We ran transition-state theory on rev-vdW-DF2//r²SCAN+rVV10 (no better than guessing on published processes) on the initial uptake of (2,4-dimethylpentadienyl)(ethylcyclopentadienyl)ruthenium with no inhibitor on bare Ru(0001) as against amorphous HfO₂ with 6.7 × 10¹⁴ OH/cm² (precursor gas at 10 Pa) (remark: this method missed its lab check on sticking probabilities; first steps on ideal surfaces, not a film's selectivity; one patch of a glass that a learned potential made; this approach missed its lab check on selectivity; uptake on Ru(0001) may be too high) and found that its decadic logarithm of the uptake rate ratio r(Ru(0001))/r(HfO₂) at 150 °C is 8.8, its decadic logarithm of the uptake rate ratio r(Ru(0001))/r(HfO₂) at 250 °C is 8.3 and its decadic logarithm of the uptake rate ratio r(Ru(0001))/r(HfO₂) at 350 °C is 7.9.